DFT results

formula & symmetry & theory & theoretical density [g/cm3] & mean NN distance [Å] & lattice constant a [Å] & lattice parameter b [Å] & c-axis lattice parameter [Å] & lattice angle β of the conventional cell [deg] \\
\hline
LaTaO4 & P2/c & PBEsol & 7.832 & 2.006 & 5.301 & 5.670 & 5.457 & 97.08 \\